compound; case; method; remark; initial-state O 1s core-level binding energy shift relative to the O average in the defect-free film [eV]; ΔEB(O 1s, initial state) with respect to the same site in the defect-free cell [eV]
amorphous ternary oxide containing indium and zinc in a mole ratio of 1 to 3; "O atom (bonded to 4 Zn; to 1 In and 3 Zn without the defect; 3.93 Å from the defect) at an O vacancy holding one H (charge -1; as H on metal; the missing O was bonded to 2 In and 2 Zn; nearest metals Zn at 2.1 Å, In at 2.2 Å, In at 2.3 Å, Zn at 2.8 Å and Zn at 3.0 Å)"; DFT (r2SCAN); "not checked against measurements; a learned potential made the glass; it may ionize in a larger cell; metals trap two of the electrons, and in HSE06 such forms are almost never as stable as charge +1; without the cell's charged background, about 0.2 eV higher per unit of positive charge; with the core hole its sign may differ"; -0.02; -0.29
amorphous ternary oxide containing gallium and zinc in a mole ratio of 2 to 1; "O atom (bonded to 2 Ga and 1 Zn; 2.94 Å from the defect) at an O vacancy (charge 0; the missing O was bonded to 2 Ga and 1 Zn; nearest metals Ga at 1.4 Å, Ga at 1.5 Å, Zn at 2.1 Å, Zn at 3.1 Å and Ga at 3.1 Å)"; DFT (r2SCAN); "not checked against measurements; a learned potential made the glass; with the core hole its sign may differ"; -0.30; 0.05
amorphous InGaZnO_x (In/Ga/Zn molar ratio 1/3/2); "O atom (bonded to 2 In, 1 Ga and 1 Zn; 3.12 Å from the defect) at interstitial H (charge -1; as H on metal; nearest metals Zn at 1.8 Å, In at 2.0 Å, Zn at 2.0 Å, Ga at 3.1 Å and Zn at 3.6 Å)"; DFT (r2SCAN); "not checked against measurements; a learned potential made the glass; usually not the lowest form at this charge; includes a lasting rearrangement of the glass; without the cell's charged background, about 0.2 eV higher per unit of positive charge; with the core hole its sign may differ"; 0.25; 0.03
amorphous ternary oxide containing gallium and zinc in a mole ratio of 1 to 1; "O atom (bonded to 2 Ga and 1 Zn; 2.73 Å from the defect) at an O vacancy (charge 0; the missing O was bonded to 2 Ga and 1 Zn; nearest metals Ga at 1.4 Å, Zn at 1.9 Å, Ga at 2.0 Å, Ga at 3.3 Å and Ga at 3.4 Å)"; DFT (r2SCAN); "not checked against measurements; a learned potential made the glass; with the core hole its sign may differ"; -0.47; -0.26
amorphous InGaZnO_x (In/Ga/Zn molar ratio 1/1/4); "O atom (bonded to 1 Ga and 2 Zn; 2.98 Å from the defect) at an O vacancy (charge 0; the missing O was bonded to 1 In and 2 Zn; nearest metals Zn at 1.6 Å, Zn at 1.7 Å, In at 1.8 Å, Zn at 2.8 Å and In at 3.0 Å)"; DFT (r2SCAN); "not checked against measurements; a learned potential made the glass; with the core hole its sign may differ"; -0.34; -0.06
amorphous In-Ga-Zn oxide (In:Ga:Zn = 4:1:1); "O atom (bonded to 4 In; 3.26 Å from the defect) at an O vacancy (charge 0; the missing O was bonded to 3 In and 1 Zn; nearest metals In at 1.9 Å, In at 2.2 Å, Zn at 2.5 Å, In at 2.6 Å and Ga at 3.2 Å)"; DFT (r2SCAN); "not checked against measurements; a learned potential made the glass; with the core hole its sign may differ"; -0.09; -0.09
amorphous ternary oxide containing indium and gallium in a mole ratio of 1 to 2; "O atom (bonded to 1 In and 2 Ga; 2.59 Å from the defect) at an O vacancy with one H 3.6 Å away (charge -1; as H on metal; the missing O was bonded to 1 In and 2 Ga; the metals nearest to the vacant site are In at 1.5 Å, Ga at 1.7 Å, In at 2.5 Å, Ga at 3.0 Å and Ga at 3.3 Å)"; DFT (r2SCAN); "not checked against measurements; a learned potential made the glass; metals trap two of the electrons, and in HSE06 such forms are almost never as stable as charge +1; without the cell's charged background, about 0.2 eV higher per unit of positive charge; with the core hole its sign may differ"; -0.53; -0.04
amorphous InGaZnO_x (In/Ga/Zn molar ratio 2/1/2); "O atom (bonded to 1 In, 2 Ga and 1 Zn; 2.57 Å from the defect) at an O vacancy with one H 3.5 Å away (charge -1; as H on metal; the missing O was bonded to 2 In and 1 Zn; the metals nearest to the vacant site are In at 1.6 Å, Zn at 1.7 Å, Zn at 1.8 Å, In at 3.6 Å and Zn at 4.0 Å)"; DFT (r2SCAN); "not checked against measurements; a learned potential made the glass; metals trap two of the electrons, and in HSE06 such forms are almost never as stable as charge +1; without the cell's charged background, about 0.2 eV higher per unit of positive charge; with the core hole its sign may differ"; 0.70; 0.15
amorphous Ga-Zn oxide (Ga:Zn = 5:1); "O atom (bonded to 3 Ga; 2.56 Å from the defect) at interstitial H (charge -1; as H on metal; nearest metals Ga at 1.7 Å, Zn at 1.7 Å, Ga at 3.0 Å, Ga at 3.1 Å and Ga at 3.2 Å)"; DFT (r2SCAN); "not checked against measurements; a learned potential made the glass; usually not the lowest form at this charge; includes a lasting rearrangement of the glass; without the cell's charged background, about 0.2 eV higher per unit of positive charge; with the core hole its sign may differ"; 0.06; -0.40
amorphous ternary oxide containing gallium and zinc in a mole ratio of 1 to 2; "O atom (bonded to 2 Ga and 1 Zn; to 3 Ga without the defect; 1.59 Å from the defect) at an O vacancy (charge +2; the missing O was bonded to 1 Ga and 2 Zn; nearest metals Zn at 2.0 Å, Ga at 2.0 Å, Zn at 2.2 Å, Ga at 3.2 Å and Zn at 3.2 Å)"; DFT (r2SCAN); "not checked against measurements; a learned potential made the glass; includes a lasting rearrangement of the glass; without the cell's charged background, about 0.2 eV higher per unit of positive charge; with the core hole its sign may differ"; 0.13; 0.32
amorphous ternary oxide containing indium and zinc in a mole ratio of 2 to 1; "O atom (bonded to 3 In and 1 Zn; 2.97 Å from the defect) at an O vacancy holding one H (charge -1; as H on metal; the missing O was bonded to 4 In; nearest metals In at 1.7 Å, In at 2.4 Å, In at 2.5 Å, In at 2.5 Å and Zn at 2.8 Å)"; DFT (r2SCAN); "not checked against measurements; a learned potential made the glass; it may ionize in a larger cell; metals trap two of the electrons, and in HSE06 such forms are almost never as stable as charge +1; includes a lasting rearrangement of the glass; without the cell's charged background, about 0.2 eV higher per unit of positive charge; with the core hole its sign may differ"; -0.22; 0.01
amorphous InGaZnO_x (In/Ga/Zn molar ratio 3/2/1); "O atom (bonded to 2 In and 1 Ga; 2.77 Å from the defect) (the lower in shift of 2 such) at an O vacancy (charge +2; the missing O was bonded to 2 In and 1 Ga; nearest metals Ga at 2.1 Å, In at 2.4 Å, In at 2.4 Å, In at 3.5 Å and Ga at 3.7 Å)"; DFT (r2SCAN); "not checked against measurements; a learned potential made the glass; without the cell's charged background, about 0.2 eV higher per unit of positive charge; with the core hole its sign may differ"; -0.18; 0.62
amorphous In-Ga-Zn oxide (In:Ga:Zn = 5:1:6); "O atom (bonded to 2 In and 2 Zn; 2.74 Å from the defect) at an O vacancy with one H 2.5 Å away (charge -1; as H on metal; the missing O was bonded to 3 In; the metals nearest to the vacant site are In at 1.9 Å, In at 2.2 Å, In at 2.4 Å, In at 2.5 Å and Ga at 3.6 Å)"; DFT (r2SCAN); "not checked against measurements; a learned potential made the glass; it may ionize in a larger cell; metals trap two of the electrons, and in HSE06 such forms are almost never as stable as charge +1; includes a lasting rearrangement of the glass; without the cell's charged background, about 0.2 eV higher per unit of positive charge; with the core hole its sign may differ"; -0.13; 0.08
amorphous ternary oxide containing indium and gallium in a mole ratio of 2 to 1; "O atom (bonded to 5 In; 3.02 Å from the defect) at interstitial H (charge -1; as a hydroxyl; nearest metals Ga at 2.6 Å, In at 2.7 Å, In at 2.7 Å, In at 2.8 Å and Ga at 3.0 Å)"; DFT (r2SCAN); "not checked against measurements; a learned potential made the glass; it may ionize in a larger cell; metals trap two of the electrons, and in HSE06 such forms are almost never as stable as charge +1; without the cell's charged background, about 0.2 eV higher per unit of positive charge; with the core hole its sign may differ"; 0.10; -0.05
amorphous InGaZnO_x (In/Ga/Zn molar ratio 10/1/1); "O atom (bonded to 3 In and 1 Ga; 3.11 Å from the defect) at interstitial H (charge -1; as a hydroxyl; nearest metals In at 2.5 Å, In at 2.6 Å, In at 2.7 Å, In at 2.7 Å and In at 3.0 Å)"; DFT (r2SCAN); "not checked against measurements; a learned potential made the glass; it may ionize in a larger cell; metals trap two of the electrons, and in HSE06 such forms are almost never as stable as charge +1; includes a lasting rearrangement of the glass; without the cell's charged background, about 0.2 eV higher per unit of positive charge; with the core hole its sign may differ"; 0.47; -0.06
amorphous In-Zn oxide (In:Zn = 5:1); "O atom (bonded to 4 In; 2.86 Å from the defect) at an O vacancy holding two H (charge 0; as two H on metals; the missing O was bonded to 2 In and 1 Zn; nearest metals Zn at 2.0 Å, In at 2.2 Å, In at 2.5 Å, Zn at 2.7 Å and In at 3.5 Å)"; DFT (r2SCAN); "not checked against measurements; a learned potential made the glass; includes a lasting rearrangement of the glass; with the core hole its sign may differ"; 0.03; 0.00
In2O3 with an amorphous structure; "O atom (bonded to 3 In; 2.75 Å from the defect) (the higher in shift of 2 such) at interstitial H (charge -1; as H on metal; nearest metals In at 2.1 Å, In at 2.2 Å, In at 2.4 Å, In at 2.5 Å and In at 3.2 Å)"; DFT (r2SCAN); "not checked against measurements; a learned potential made the glass; usually not the lowest form at this charge; includes a lasting rearrangement of the glass; without the cell's charged background, about 0.2 eV higher per unit of positive charge; with the core hole its sign may differ"; -0.34; 0.12
amorphous InGaZnO_x (In/Ga/Zn molar ratio 1/1/2); "O atom (bonded to 1 In, 1 Ga and 1 Zn; 2.68 Å from the defect) at interstitial H (charge -1; as a hydroxyl; nearest metals Zn at 2.4 Å, Zn at 2.5 Å, Zn at 2.6 Å, Zn at 2.7 Å and In at 2.8 Å)"; DFT (r2SCAN); "not checked against measurements; a learned potential made the glass; it may ionize in a larger cell; metals trap two of the electrons, and in HSE06 such forms are almost never as stable as charge +1; without the cell's charged background, about 0.2 eV higher per unit of positive charge; with the core hole its sign may differ"; -0.51; -0.26
amorphous InGaZnO_x (In/Ga/Zn molar ratio 1/3/6); "O atom (bonded to 1 In, 2 Ga and 1 Zn; 2.85 Å from the defect) at an O vacancy holding two H (charge +2; as one H on metal and a hydroxyl; the missing O was bonded to 2 Ga and 1 Zn; nearest metals Ga at 1.8 Å, Ga at 1.9 Å, Zn at 2.6 Å, Zn at 3.2 Å and Ga at 3.4 Å)"; DFT (r2SCAN); "not checked against measurements; a learned potential made the glass; without the cell's charged background, about 0.2 eV higher per unit of positive charge; with the core hole its sign may differ"; -0.11; 0.08
amorphous In-Ga oxide (In:Ga = 1:5); "O atom (bonded to 4 Ga; 3.89 Å from the defect) at interstitial H (charge +1; as a hydroxyl; nearest metals Ga at 2.4 Å, Ga at 2.5 Å, Ga at 2.9 Å, In at 3.0 Å and Ga at 3.1 Å)"; DFT (r2SCAN); "not checked against measurements; a learned potential made the glass; includes a lasting rearrangement of the glass; without the cell's charged background, about 0.2 eV higher per unit of positive charge; with the core hole its sign may differ"; 0.36; -0.04
InGaZnO4 with an amorphous structure; "O atom (bonded to 2 Ga and 2 Zn; 3.76 Å from the defect) at an O vacancy with one H 2.4 Å away (charge -1; as H on metal; the missing O was bonded to 3 In and 1 Ga; the metals nearest to the vacant site are Ga at 1.4 Å, In at 1.9 Å, In at 2.1 Å, In at 2.5 Å and Ga at 3.4 Å)"; DFT (r2SCAN); "not checked against measurements; a learned potential made the glass; it may ionize in a larger cell; metals trap two of the electrons, and in HSE06 such forms are almost never as stable as charge +1; without the cell's charged background, about 0.2 eV higher per unit of positive charge; with the core hole its sign may differ"; -0.07; 0.09
amorphous InGaZnO_x (In/Ga/Zn molar ratio 1/4/1); "O atom (bonded to 3 Ga and 1 Zn; 2.89 Å from the defect) at an O vacancy holding one H (charge +1; as H on metal; the missing O was bonded to 1 In, 2 Ga and 1 Zn; nearest metals Ga at 1.8 Å, In at 2.3 Å, Ga at 2.8 Å, Zn at 2.9 Å and Zn at 3.2 Å)"; DFT (r2SCAN); "not checked against measurements; a learned potential made the glass; without the cell's charged background, about 0.2 eV higher per unit of positive charge; with the core hole its sign may differ"; 0.42; 0.31
amorphous InGaZnO_x (In/Ga/Zn molar ratio 2/3/1); "O atom (bonded to 2 In and 2 Ga; to 1 In and 2 Ga without the defect; 2.42 Å from the defect) at interstitial H (charge -1; as H on metal; nearest metals Ga at 1.9 Å, Ga at 2.0 Å, In at 2.0 Å, Zn at 2.6 Å and In at 3.3 Å)"; DFT (r2SCAN); "not checked against measurements; a learned potential made the glass; usually not the lowest form at this charge; without the cell's charged background, about 0.2 eV higher per unit of positive charge; with the core hole its sign may differ"; 0.08; -0.19
amorphous ternary oxide containing indium and zinc in a mole ratio of 1 to 2; "O atom (bonded to 4 Zn; 3.12 Å from the defect) at an O vacancy (charge 0; the missing O was bonded to 1 In and 2 Zn; nearest metals Zn at 1.6 Å, Zn at 1.6 Å, In at 1.9 Å, Zn at 3.3 Å and Zn at 3.4 Å)"; DFT (r2SCAN); "not checked against measurements; a learned potential made the glass; with the core hole its sign may differ"; 0.23; -0.02
amorphous In-Ga-Zn oxide (In:Ga:Zn = 1:2:1); "O atom (bonded to 1 In and 2 Ga; 3.17 Å from the defect) at interstitial H (charge -1; as a hydroxyl; nearest metals Zn at 2.2 Å, Ga at 2.2 Å, In at 2.7 Å, Zn at 2.8 Å and Ga at 3.1 Å)"; DFT (r2SCAN); "not checked against measurements; a learned potential made the glass; metals trap two of the electrons, and in HSE06 such forms are almost never as stable as charge +1; without the cell's charged background, about 0.2 eV higher per unit of positive charge; with the core hole its sign may differ"; -0.51; 0.01
amorphous InGaZnO_x (In/Ga/Zn molar ratio 3/1/1); "O atom (bonded to 3 In and 1 Zn; 3.34 Å from the defect) at an O vacancy (charge 0; the missing O was bonded to 2 In and 2 Zn; nearest metals Zn at 1.6 Å, Zn at 1.8 Å, In at 1.8 Å, In at 2.5 Å and Zn at 3.7 Å)"; DFT (r2SCAN); "not checked against measurements; a learned potential made the glass; with the core hole its sign may differ"; 0.25; -0.02
amorphous ternary oxide containing gallium and zinc in a mole ratio of 1 to 5; "O atom (neighbours Ga at 1.89 Å (which has 4 O), Zn at 1.92 Å (3 O), Zn at 2.06 Å (4 O), Zn at 2.29 Å (4 O); 2.72 Å from the defect) at an O vacancy (charge +2; the missing O was bonded to 1 Ga and 3 Zn; nearest metals Zn at 2.0 Å, Zn at 2.4 Å, Zn at 2.6 Å, Ga at 2.6 Å and Zn at 3.0 Å)"; DFT (r2SCAN); "not checked against measurements; a learned potential made the glass; without the cell's charged background, about 0.2 eV higher per unit of positive charge; with the core hole its sign may differ"; 0.52; 0.64
amorphous InGaZnO_x (In/Ga/Zn molar ratio 2/1/3); "O atom (bonded to 2 In and 2 Zn; 2.81 Å from the defect) at an O vacancy holding one H (charge +1; as H on metal; the missing O was bonded to 1 In, 1 Ga and 1 Zn; nearest metals Zn at 1.9 Å, In at 2.2 Å, In at 3.0 Å, Zn at 3.1 Å and Zn at 3.1 Å)"; DFT (r2SCAN); "not checked against measurements; a learned potential made the glass; includes a lasting rearrangement of the glass; without the cell's charged background, about 0.2 eV higher per unit of positive charge; with the core hole its sign may differ"; 0.07; -0.09
amorphous ternary oxide containing indium and gallium in a mole ratio of 1 to 1; "O atom (bonded to 1 In and 2 Ga; 3.38 Å from the defect) at an O vacancy with one H 2.1 Å away (charge -1; as H on metal; the missing O was bonded to 3 Ga; the metals nearest to the vacant site are Ga at 1.7 Å, In at 1.7 Å, Ga at 2.7 Å, Ga at 3.3 Å and Ga at 3.4 Å)"; DFT (r2SCAN); "not checked against measurements; a learned potential made the glass; metals trap two of the electrons, and in HSE06 such forms are almost never as stable as charge +1; includes a lasting rearrangement of the glass; without the cell's charged background, about 0.2 eV higher per unit of positive charge; with the core hole its sign may differ"; 0.25; -0.23
amorphous ternary oxide containing indium and zinc in a mole ratio of 1 to 1; "O atom (bonded to 1 In and 2 Zn; 2.46 Å from the defect) at an O vacancy (charge 0; the missing O was bonded to 1 In and 3 Zn; nearest metals In at 1.5 Å, Zn at 1.9 Å, Zn at 2.2 Å, Zn at 2.9 Å and Zn at 3.3 Å)"; DFT (r2SCAN); "not checked against measurements; a learned potential made the glass; with the core hole its sign may differ"; -0.35; 0.15
amorphous ternary oxide containing indium and zinc in a mole ratio of 1 to 5; "O atom (bonded to 4 Zn; 3.14 Å from the defect) at interstitial H (charge +1; as a hydroxyl; nearest metals Zn at 2.3 Å, Zn at 2.3 Å, Zn at 2.6 Å, Zn at 2.6 Å and Zn at 2.7 Å)"; DFT (r2SCAN); "not checked against measurements; a learned potential made the glass; without the cell's charged background, about 0.2 eV higher per unit of positive charge; with the core hole its sign may differ"; -0.06; 0.06